scalar-relativistic ωB97M-V predicts that an isolated pair of neutral Zn and Rh atoms (lowest electronic state found, relative to the separate atoms) (remark: not checked against measurements) has an E_int at R = 1.3 Å of 35.28 eV, an E_int at R = 1.4 Å of 22.04 eV, an E_int at R = 1.5 Å of 13.60 eV, an E_int at R = 1.6 Å of 8.166 eV, an E_int at R = 1.8 Å of 2.188 eV and an E_int at R = 2 Å of -0.262 eV.

r2SCAN ΔSCF on r2SCAN+rVV10 geometries gives a C atom (bonded to 3 H and C; one of 2 alike) of intact adsorbed acetylacetone (enol) on p(2×2)-O/Ir(111) (0.25 ML, fcc hollow) (θ = 0.98 nm⁻²) (remark: not checked against measurements; a bond of the surface opens) a core-level C 1s binding-energy shift (relative to C bonded to 3 H and C in gaseous Hacac, 1.49 Å from its heavy neighbour, after adding the adsorbate-free surface's work function) of -1.39 eV, an initial-state part of the C 1s shift (relative to C bonded to 3 H and C in gaseous Hacac, 1.49 Å from its heavy neighbour, after adding the adsorbate-free surface's work function) of 0.45 eV and a final-state (screening) part of the C 1s shift (relative to C bonded to 3 H and C in gaseous Hacac, 1.49 Å from its heavy neighbour, after adding the adsorbate-free surface's work function) of -1.84 eV.

r2SCAN gives a N(i) center in corundum (Al2O3) (charge -1, C1 symmetry, atom: the defect's N, with 1 O and 3 Al as neighbours) a highest local vibrational mode (LVM) frequency with only this atom allowed to move of 788 cm^-1, a second-highest vibrational wavenumber from the single-atom partial Hessian (all other atoms frozen) of 753 cm^-1 and a lowest vibrational wavenumber from the single-atom partial Hessian (all other atoms frozen) of 565 cm^-1.

r2SCAN+rVV10 gives the band of the Si-O stretch of OH bonded to Si (4 modes per cell) on fully passivated Si(100)-2×1 with one OH on each dimer atom along one side of the row and one H on each along the other (cell area 1.2 nm²) (remark: not checked against measurements; this method's intensities are noisy on Si and Ge, and weak ones by twofold or more) an infrared intensity I⊥ (per cell, field perpendicular to the surface plane) of 270 km/mol.

optB88-vdW//rev-vdW-DF2 gives the reaction Mo(PF3)6(g) + 2 SiH3CH3(g) → MoSi2(s) + 6 PF3(g) + 2 H2(g) + 2 CH4(g) (remark: this method missed its lab check, putting depositions too far uphill) a ΔEel for the reaction of 1.30 eV, a free energy of reaction, ΔGr, at 200 °C and a partial pressure of 1 bar for each gas of -3.90 eV, a free energy of reaction, ΔGr, at 300 °C and a partial pressure of 1 bar for each gas of -4.90 eV and a free energy of reaction, ΔGr, at 400 °C and a partial pressure of 1 bar for each gas of -5.88 eV.

LAK on r2SCAN geometries predicts that an O atom (bonded to 1 Ga and 3 Zn; 3.35 Å from the defect) at an O vacancy (charge +2; the missing O was bonded to 1 Ga and 3 Zn; nearest metals Zn at 1.9 Å, Zn at 2.4 Å, Ga at 2.8 Å, Zn at 3.0 Å and Zn at 3.1 Å) in amorphous 1:3:6 indium-gallium-zinc oxide (remark: such values missed their lab check; a learned potential made the glass) has a ¹⁷O quadrupole coupling constant (C_Q) of 3.76 MHz.

DD-PBE0 on HSE06 geometries gives a vacancy of Ga next to interstitial H in wurtzite GaN (P63mc) (charge +1, spin 3/2, about Cs symmetry, nucleus: Ga with 4 N at 1.93 to 1.95 Å, 1.95 Å from the atom with the most spin, mean of 2 alike) (remark: a state with opposed spins is lower; the ground state is unsure; the isotropic part lacks core polarization) a ⁶⁹Ga isotropic hyperfine coupling of -31.6 MHz and a dipolar hyperfine coupling T(⁶⁹Ga) (A∥ = A_iso + 2T) of 1.03 MHz.

LAK on r2SCAN geometries gives an H atom (neighbours Zn at 1.76 Å (which has 4 O), Zn at 1.78 Å (3 O); nearest O at 2.35 and 2.64 Å) with the most spin in its sphere at interstitial H (charge 0; as H on metal; nearest metals Zn at 1.8 Å, Zn at 1.8 Å, In at 3.0 Å, In at 3.1 Å and Zn at 3.2 Å) in amorphous oxide of In and Zn in the atomic ratio 1:2 (remark: a learned potential made the glass; the structure isn't a minimum in HSE06; this form is never the stable one in HSE06) an isotropic part of the ¹H hyperfine tensor of 649 MHz, a weakest principal hyperfine coupling to the hydrogen-1 nucleus of 648 MHz, a ¹H hyperfine coupling tensor principal component (intermediate in magnitude) of 649 MHz and a ¹H hyperfine interaction along the principal axis of strongest coupling of 651 MHz.

rev-vdW-DF2 gives SiH3-covered Si-terminated Mo5Si3(110) (surface cell area 1.01 nm²) (remark: not checked against measurements; at best metastable in rev-vdW-DF2; a forced packing, past saturation) an average formation energy per adsorbate with respect to SiH4 and H2 gases, 9.9 adsorbates/nm² of -0.03 eV.

transition-state theory on rev-vdW-DF2//r2SCAN+rVV10 gives the reaction N-H* + HfCl4 → N-HfCl3* + HCl at a full inhibitor layer of benzenethiol (bound by PhSH + NH2* → C6H5S* + NH3; 3.4 per nm²) on a-Si3N4 surface bearing 4.3 NH2 groups and 4.3 NH groups per nm² (10 Pa gas pressure, 1.16 nm² cell) (remark: not checked against measurements; its edge-sharing tetrahedra may be unusually reactive; one patch of a glass that a learned potential made; the slab has a lower form; with estimated vibrations) an Ea(from adsorbed state, 250 °C) in the Arrhenius rate law of 1.65 eV, a log10 of the surface reaction rate constant relative to the adsorbed state, k in s⁻¹, T = 250 °C of -5.1, a log kb (base 10, backward reaction, s⁻¹) at 250 °C of 12.3 and a base-10 logarithm of the reactive sticking coefficient, 250 °C of -18.8.

r2SCAN gives an O atom (bonded to 4 In; 2.98 Å from the defect) (the higher in coupling of 2 such) at an O vacancy holding one H (charge +1; as H on metal; the missing O was bonded to 3 In; nearest metals In at 2.3 Å, In at 2.7 Å, In at 2.8 Å, In at 2.8 Å and In at 3.6 Å) in amorphous form of In2O3 (remark: such values missed their lab check; a learned potential made the glass) a ¹⁷O quadrupole coupling constant (C_Q) of 2.79 MHz and a ηQ of 0.64.

r2SCAN+rVV10 gives wurtzite GaN with 8.33% Sc on the cation sublattice ((0001) epitaxial film, biaxial strain of -2%, alloy modelled by one Ga44Sc4N48 SQS, spatially uniform P reversal passing through hexagonal BN-like layers) (remark: not checked against measurements) a ferroelectric switching barrier of 624.9 meV per formula unit and an energy difference between the reversed and initial states at fixed dopant positions of -0.1 meV per formula unit.

ωB97M-V//r2SCAN+rVV10 gives the reaction O-Ru(C5H5)(CO)2* + H2O → O-Ru(OH)(CO)2* + CpH (co-reactant's ligand exchange; following O-H* + RuCpEt(CO)2 → O-Ru(C5H5)(CO)2* + C2H6; the grafted Ru is bonded to one O of the surface) on α-cristobalite SiO2(101) with single silanols (one OH per surface Si) at 4.9 per nm² (1.63 nm² surface cell) (remark: not checked against measurements) a ΔE_ads before reaction (negative if bound) of -0.65 eV, a reaction energy from separated reactants to separated products of 2.72 eV, a best-site reaction energy including product desorption, from separated reactants to separated products (best of the sites found) of 1.69 eV, a reaction energy excluding product desorption (separated reactants to adsorbed products) of 0.99 eV and a desorption energy of the gaseous product of 1.73 eV.

r2SCAN-D4//ωB97X-D3(BJ) predicts that gaseous CH2NMe2 (name: dimethylaminomethyl radical) (remark: not checked against measurements; the ion is at best metastable) has an anion vertical electron detachment energy (VEDE) of 0.09 eV.

ωB97M-V//ωB97X-D3(BJ) gives gaseous Pd(hfac)2 (name: bis(hexafluoroacetylacetonato)palladium) a cation relaxation energy (E_relaxed − E_neutral geometry) of -0.26 eV and an anion relaxation energy (E_relaxed − E_neutral geometry) of -1.13 eV.

rev-vdW-DF2 predicts that the elementary step HI* + Cl* ⟶ HCl* + I* on Cl-precovered Ru(0001) at 7.9 Cl per nm² (surface cell area 1.02 nm²) (remark: this method missed its lab check on clean surfaces' barriers; an adsorbed state may be short-lived; the barrier may be too high, as the path starts above the reactants' lowest state) has an activation energy Ea (reference: reactants adsorbed separately) of 0.80 eV.

PBEsol predicts that Cl at the coincidence interface of Rh(111) with Si-terminated 3C-SiC(111) (one solute atom per 0.75 nm², matched at 4:3 surface cells, rotated by 30°, SiC strained by 0.7% and 0.7%) (remark: the same calculation in r2SCAN missed its lab check; an idealized interface, with no sites tried inside the SiC; the conductor would break within itself first; includes a transfer of charge that parted faces wouldn't have) has a solute-induced change in the work of separation per solute atom in the Rice-Wang model, solute on the SiC side after fracture (negative = embrittling) of -5.02 eV.

r2SCAN+rVV10 gives a T-phase (P42/nmc) HfO2 (101) film with 6 layers of metal ions and vacuum on both sides (indexed on a 3.6 × 3.6 × 5.2 Å cell, bare, doped with 1 La for Hf and 1 interstitial H per 45 Å² cell, dopants in the second cation layer) (remark: not checked against measurements; the doped film is only metastable; the k-mesh can miss a band edge) an ionisation energy at the face closer to the dopants of 7.01 eV, an energy from the valence band maximum to the vacuum level at the far face of 6.92 eV, an EEA at the dopant-side face of 2.76 eV, an electron affinity χ on the far side of the film of 2.67 eV and a theoretical band gap (counting any surface states) of 4.25 eV.

ωB97M-V/SMD//B3LYP-D4 with no outer waters predicts that [NbF4(OH)(H2O)](aq) (distorted octahedral, S = 0) has an IAO charge on Nb of 2.10 e, a ⟨q_IAO⟩ of the F ligands of -0.52 e, an OH ligand charge (IAO) of -0.19 e, a q_IAO(H2O ligand) of 0.19 e and a net atomic charge of the most positive H from IAO population analysis of 0.455 e.

CCSD(T)//ωB97X-D3(BJ) predicts that gaseous PtI2 (name: platinum diiodide) (remark: not checked against measurements) has an adiabatic electron affinity of 3.59 eV.

HSE06 on r2SCAN geometries gives an O atom (bonded to 4 In; 3.55 Å from the defect) at interstitial H (charge +1; as a hydroxyl; nearest metals Zn at 2.3 Å, In at 2.6 Å, In at 2.7 Å, In at 2.8 Å and In at 2.9 Å) in amorphous In-Ga-Zn oxide (In:Ga:Zn = 5:1:3) (remark: such values missed their lab check; a learned potential made the glass; the sign means little, as η is near 1) a ¹⁷O quadrupole coupling constant (C_Q) of 1.94 MHz.

RPBE gives In/Cu(100) (single adatom) (adsorbed without reacting with the surface) (remark: the same calculation in r2SCAN+rVV10 missed its lab check) an E_bind vs. free atom (> 0 if bound) of 2.29 eV.

RPBE//rev-vdW-DF2 gives the reaction Mo(N(CH3)2)4* → Mo(N(CH3)2)3* + N(CH3)2* on Mo(110) precovered with 1.7 N(CH3)2 per nm² (surface cell area 1.75 nm²) (remark: the reactant is unbound in this method, so this means little; the top lies below the separated reactants or products) an Ea from the adsorbed reactant of -0.01 eV.

transition-state theory on HSE06-D3(BJ)//r2SCAN+rVV10 predicts that dimethylbis(methylcyclopentadienyl)hafnium adsorbed on a full inhibitor layer of butanethiol (bound by BuSH + OH* → C4H9S* + H2O; 3.3 per nm²) on amorphous HfO2 with 6.7 OH/nm² (10 Pa gas pressure, 1.19 nm² cell) (remark: not checked against measurements; one patch of a glass that a learned potential made; with estimated vibrations) has a log10 of the equilibrium site occupancy (fraction of sites) by the intact molecule at 250 °C, neglecting reactions of -7.2.

LDA predicts that Hf0.5Zr0.5O2 in the monoclinic P21/c phase with cation-site fractions of 12.5% Gd and 6.25% Ge and a compensating O-site vacancy fraction of 3.12% (σ = 0, single SQS configuration, Hf13Zr13Gd4Ge2O62) (remark: the cell is held, and may deform if free) has an εr^S (static, mean) of 18.0, a smallest eigenvalue of the static εr tensor at zero strain change of 15.3, an intermediate principal low-frequency dielectric constant at constant strain, ionic plus electronic of 18.7 and an ε_max^S (static, largest principal value) of 19.9.

PBE0-D3(BJ) predicts that gaseous [NiCl2]2 (remark: a ground state's spin is unsure) has a shortest center-to-ligand Ni-Cl distance of 2.081 angstrom, an upper end of the range of central Ni to ligand Cl distances of 2.246 angstrom, an intrinsic atomic orbital charge on the central Ni of 1.14 e, a Bader charge of the central Ni atom of 1.09 e and an interatomic distance between the two central atoms of 3.090 angstrom.

scalar-relativistic r2SCAN predicts that a free pair of neutral hydrogen and sulfur atoms (lowest-energy state found, μ > 0 for S(δ+) polarity) has a dipole at 0.6 Å internuclear separation of -0.70 D, a dipole at 0.7 Å internuclear separation of -0.74 D, a dipole at 0.8 Å internuclear separation of -0.76 D, a dipole at 0.9 Å internuclear separation of -0.76 D, a dipole at 1 Å internuclear separation of -0.77 D and a dipole at 1.1 Å internuclear separation of -0.78 D.

r2SCAN+rVV10 gives a periodic (001) heterostructure of alternating B1-phase SrO and BaO layers (period of 2 + 2 cation planes, relaxed to zero stress, P4/nmm symmetry, axes apc ≤ bpc) (remark: this method missed its lab check) a frequency of the a-polarised soft phonon of 142 cm^-1, a wavenumber of the soft transverse optical phonon polarised along b of 142 cm^-1, an ω_soft (E ∥ c) of 127 cm^-1, a soft-mode fraction of the ionic dielectric constant along a of 0.78, a b-axis soft-mode contribution normalized to the b-axis ionic dielectric constant of 0.78 and a fractional soft-mode contribution to ε_ion along c of 0.47.

HSE06 ΔSCF on r2SCAN+rVV10 geometries predicts that a C atom (bonded to H and 2 C) of intact adsorbed acetylacetone (enol) on Ge(100)-p(2×2) (clean, buckled dimers) (θ = 0.78 nm⁻²) (remark: not checked against measurements) has a C 1s binding energy shift relative to C bonded to H and 2 C in gas-phase acetylacetone of -1.66 eV.

scalar-relativistic CCSD(T) predicts that an isolated pair of neutral Ne and Te atoms (lowest electronic state found, classical scattering by the repulsive part of the potential, by centre-of-mass energy) (remark: not checked against measurements) has a momentum transfer cross-section σmt at a collision energy of 100 eV of 3.44 Å², a momentum transfer cross-section σmt at a collision energy of 300 eV of 2.11 Å², a momentum transfer cross-section σmt at a collision energy of 1000 eV of 1.03 Å² and a momentum transfer cross-section σmt at a collision energy of 3000 eV of 0.484 Å².

ωB97X-D3(BJ) gives gaseous LaF⁻ (doublet, anion of: lanthanum monofluoride) a La–F interatomic distance of 2.167 angstrom.

DD-r2SCAN predicts that a Pt(Si) center in 4H-SiC (at the h site of Si, total magnetic moment 2 μ_B for q = 0 and 3 μ_B for q = -1) (remark: the spin is unsure; from an extrapolated curve; such barriers missed their lab check, and real ones can be far lower) has a classical hole-capture energy barrier from the crossing of the configuration-coordinate curves, initial charge -1 of 2.32 eV.